Calculations on GaYN2 in Pmc21 with HSEsol yield a calculated Eg of 2.23 eV.

Calculations on LiPSe2 in Cc (+0.8% biaxial strain in the (100) plane) with HSE06@PBE yield a calculated Eg of 1.54 eV.

Calculations on TiIrO4 in P21/c (-1% uniaxial strain along [001]) with GGA-PBEsol yield a calculated Eg of 0.00 eV.

With GGA-PBEsol, we obtain for ordered Hf0.25Ti0.75Si in P21/m (-2.25% uniaxial strain parallel to [100]) a calculated Eg of 0.00 eV.